With rVV10, we obtain for a (100)-oriented TaSiAs surface in No. 129 (film 7.0 angstroms in thickness) a density of states N(E) averaged over approximately EF ± 0.2 eV of 0.626 states/eV per atom.
With PW91, we obtain for a (100) film of LaFeSi (thickness ≈ 8 Å, indices referred to the ordered cell, Ce substituted for the outermost La) (remark: doubtful) a density of states N(E) averaged over approximately EF ± 0.2 eV of 1.058 states/eV per atom.
Calculations on a (11-20)-oriented ScVC2 surface in No. 166 (film 7.7 angstroms in thickness) with DFT (PBE) yield a density of states N(E) averaged over approximately EF ± 0.2 eV of 0.409 states/eV per atom.
Calculations on a (100)-oriented ThNi surface in No. 62 (film 13.9 angstroms in thickness) with DFT (PBEsol) yield a density of states N(E) averaged over approximately EF ± 0.2 eV of 0.957 states/eV per atom.
With DFT (r2SCAN), we obtain for fcc calcium a density of states N(E) averaged over approximately EF ± 0.2 eV of 1.196 states/eV per atom and a mean Fermi speed of 4.626 10⁵ m/s.
Calculations on CuO (cupric oxide) in No. 131 with DFT (PBEsol) yield a density of states N(E) averaged over approximately EF ± 0.2 eV of 0.548 states/eV per atom and a mean Fermi speed of 3.051 10⁵ m/s.
With WC, we obtain for VNiSi in No. 216 a density of states N(E) averaged over approximately EF ± 0.2 eV of 1.319 states/eV per atom, a mean Fermi speed of 1.297 10⁵ m/s, a spin polarisation in the vicinity of the Fermi level of 87.07 % and a max. atomic spin moment ms of 0.829 μ_B.
Calculations on a (111) film of Be2B (diberyllium boride) (thickness ≈ 11 Å, Sc substituted for the outermost Be) with DFT (PBE) yield a density of states N(E) averaged over approximately EF ± 0.2 eV of 0.384 states/eV per atom.